DFT results

When In3PAs2 (Imm2, #44) (+1.6% biaxial strain in (001), no Poisson relaxation) is calculated with PET-OMAD-S+D3(BJ) (machine-learned potential), the total energy per atom referenced to zero strain is 5.552 meV/atom and the avg. in-plane stress (+ = tension) is 2.016 GPa.

When the Co-Ni-Fe-Cu compound CoNiFeCu (Pmm2, #25) (+3% biaxial strain in (001), no Poisson relaxation) is calculated with CHGNet 0.3.0 (machine-learned potential), the total energy per atom referenced to zero strain is 16.95 meV/atom and the avg. in-plane stress (+ = tension) is 7.867 GPa.

We ran PET-MAD-S 1.6 (machine-learned potential) on the Ru-Pt compound Ru7Pt (Fmm2, #42) (ε = +2% along [010], all other strain components zero) and found that its total energy per atom referenced to zero strain is 8.904 meV/atom and its uniaxial stress (+ tensile, − compressive) is 10.08 GPa.

We ran PET-OMAD-S (machine-learned potential) on the sodium beryllium arsenide NaBeAs (P6_3/mmc, #194) ((10-10) biaxial strain, ε = +1%) and found that its total energy per atom referenced to zero strain is 1.216 meV/atom and its avg. in-plane stress (+ = tension) is 1.034 GPa.

We ran SevenNet-l3i5 (machine-learned potential) on Mg6Te5Se (C2/m, #12) (ε_[010] = -1.2%, uniaxial) and found that its total energy per atom referenced to zero strain is 0.786 meV/atom and its uniaxial stress (+ tensile, − compressive) is -0.825 GPa.

We ran PET-OMat-S (machine-learned potential) on Ce3Ni2B2N3 (I4/mmm, #139) ((001) biaxial strain, ε = +1%) and found that its total energy per atom referenced to zero strain is 2.216 meV/atom and its avg. in-plane stress (+ = tension) is 2.695 GPa.

We ran PET-OMat-S (machine-learned potential) on CrAl (Fd-3m) (+1.5% biaxial strain in the (110) plane) and found that its total energy per atom referenced to zero strain is 4.700 meV/atom and its avg. in-plane stress (+ = tension) is 3.721 GPa.

When the molybdenum vanadium rhenium sulfide Mo2VReS8 (Imm2, #44) ((010) biaxial strain, ε = +2.4%) is calculated with PET-OMat-S+D3(BJ) (machine-learned potential), the total energy per atom referenced to zero strain is 15.31 meV/atom and the avg. in-plane stress (+ = tension) is 5.821 GPa.

We ran r2SCAN+D3(BJ) on C4H4GaI3N2 (P-1, #2) ((001) biaxial strain, ε = -0.8%) and found that its total energy per atom referenced to zero strain is 0.137 meV/atom and its avg. in-plane stress (+ = tension) is -0.139 GPa.

When AgCN (R3m, #160) ((11-20) biaxial strain, ε = -0.5%) is calculated with PET-OMAD-S+D3(BJ) (machine-learned potential) (remark: doubtful: it relaxed to a cell whose proportions differ from the given one's by over 8%), the total energy per atom referenced to zero strain is 0.575 meV/atom and the avg. in-plane stress (+ = tension) is -1.266 GPa.

When MoN (P63/mmc) (+0.8% uniaxial strain along [1-100]) is calculated with PET-OMat-S (machine-learned potential), the total energy per atom referenced to zero strain is 0.928 meV/atom and the uniaxial stress (+ tensile, − compressive) is 3.667 GPa.

We ran MACE-MPA-0 (machine-learned potential) on MAX-phase Ta2GaC (ε_[1-100] = +1.5%, uniaxial) and found that its total energy per atom referenced to zero strain is 2.650 meV/atom and its uniaxial stress (+ tensile, − compressive) is 3.925 GPa.

We ran PBEsol on HgZn3S3Te (R3m) (+1.6% biaxial strain in the (0001) plane, other dimensions held) and found that its total energy per atom referenced to zero strain is 4.416 meV/atom and its avg. in-plane stress (+ = tension) is 2.054 GPa.

When the Ag-Al compound Ag2Al (Pmmn, #59) (-1.5% biaxial strain in (001), no Poisson relaxation) is calculated with PET-OMat-S (machine-learned potential), the total energy per atom referenced to zero strain is 4.600 meV/atom and the avg. in-plane stress (+ = tension) is -2.968 GPa.

When Hg3Zn5S6Se2 (P3m1) (+1.6% biaxial strain in the (0001) plane) is calculated with MACE-MPA-0 (machine-learned potential), the total energy per atom referenced to zero strain is 3.314 meV/atom and the avg. in-plane stress (+ = tension) is 1.391 GPa.

When Zr4NbCN4 (R3m, #160) ((0001) biaxial strain, ε = +3.6%) is calculated with r2SCAN, the total energy per atom referenced to zero strain is 45.98 meV/atom and the avg. in-plane stress (+ = tension) is 16.36 GPa.

We ran r2SCAN on the tungsten chromium oxide W3CrO12 (Cm, #8) ((001) biaxial strain, ε = +2%) and found that its total energy per atom referenced to zero strain is 2.461 meV/atom and its avg. in-plane stress (+ = tension) is 2.378 GPa.

When the Nb-Pb compound Nb5Pb (Cmmm, #65) ((010) biaxial strain, ε = +0.5%) is calculated with MACE-MPA-0 (machine-learned potential), the total energy per atom referenced to zero strain is 0.724 meV/atom and the avg. in-plane stress (+ = tension) is 1.202 GPa.

When 8H-SiC (P6_3mc, #186) ([11-20], [1-100] shear strain component = +5.4%) is calculated with GFN1-xTB (tight binding), the total energy per atom referenced to zero strain is 14.05 meV/atom and the shear stress component is 7.381 GPa.

When the cesium lead bromide CsPbBr3 (P4/mbm, #127) (ε_[100] = -1%, uniaxial) is calculated with r2SCAN, the total energy per atom referenced to zero strain is 0.213 meV/atom and the uniaxial stress (+ tensile, − compressive) is -0.146 GPa.

When Ga8TeSe4S3 (P3m1) (-0.8% biaxial strain in the (0001) plane) is calculated with r2SCAN+D3(BJ), the total energy per atom referenced to zero strain is 1.386 meV/atom and the avg. in-plane stress (+ = tension) is -1.049 GPa.

We ran MACE-MPA-0+D3(BJ) (machine-learned potential) on ordered GaAs0.4Sb0.6 (I-4m2, #119) (ε = +2.4% along [110], all other strain components zero) and found that its total energy per atom referenced to zero strain is 3.559 meV/atom and its uniaxial stress (+ tensile, − compressive) is 1.796 GPa.

We ran r2SCAN on Mg3Nb6O11 (P-3m1) (+0.75% biaxial strain in the (10-10) plane) and found that its total energy per atom referenced to zero strain is 1.347 meV/atom and its avg. in-plane stress (+ = tension) is 2.702 GPa.

When CaCuO2 (Cmmm) (+1% uniaxial strain along [001]) is calculated with HSE06, the total energy per atom referenced to zero strain is 0.724 meV/atom and the uniaxial stress (+ tensile, − compressive) is 1.924 GPa.

When C5N4 (R3c, #161) ([1-100], [11-20] shear strain component = +6.75%) is calculated with PET-MAD-S 1.6+D3(BJ) (machine-learned potential), the total energy per atom referenced to zero strain is 1.762 meV/atom and the shear stress component is 0.524 GPa.

We ran SevenNet-l3i5 (machine-learned potential) on the Cd-Dy compound Cd3Dy (I4/mmm, #139) (ε_[110] = -1.2%, uniaxial) (remark: doubtful) and found that its total energy per atom referenced to zero strain is 0.122 meV/atom and its uniaxial stress (+ tensile, − compressive) is -0.148 GPa.

We ran PBEsol on the manganese gallium germanide MnGaGe (P4/nmm, #129) ((001) biaxial strain, ε = +2%) (remark: doubtful) and found that its total energy per atom referenced to zero strain is 9.358 meV/atom.

When orthorhombic inverse perovskite Ca3SiO (Pnma, #62) ((010) biaxial strain, ε = +0.5%) is calculated with r2SCAN, the total energy per atom referenced to zero strain is 0.391 meV/atom and the avg. in-plane stress (+ = tension) is 0.744 GPa.

We ran PET-OMAD-S (machine-learned potential) on the yttrium copper tin sulfide YCuSnS3 (P2_1/m, #11) (+3% biaxial strain in (001), no Poisson relaxation) and found that its total energy per atom referenced to zero strain is 10.76 meV/atom and its avg. in-plane stress (+ = tension) is 2.598 GPa.

When the Nb-Au compound NbAu2 (P6/mmm, #191) ((0001) biaxial strain, ε = +3%) is calculated with r2SCAN, the total energy per atom referenced to zero strain is 37.74 meV/atom and the avg. in-plane stress (+ = tension) is 11.12 GPa.

When Hf2Zr6ON (Fm-3m, #225) (ε = +1% along [110], all other strain components zero) is calculated with SevenNet-0 (machine-learned potential), the total energy per atom referenced to zero strain is 1.189 meV/atom and the uniaxial stress (+ tensile, − compressive) is 2.009 GPa.

We ran PET-OMat-S (machine-learned potential) on chalcopyrite ZnSiP2 (I-42d) (-1.6% biaxial strain in the (110) plane) and found that its total energy per atom referenced to zero strain is 5.684 meV/atom and its avg. in-plane stress (+ = tension) is -3.018 GPa.